B2 LiI was studied in DFT-PBEsol, where its total energy with respect to the NaCl-type structure equals 272.0 meV atom⁻¹.
zincblende MgSe was studied in SCAN, where its total energy with respect to the NaCl-type structure equals -12.33 meV atom⁻¹.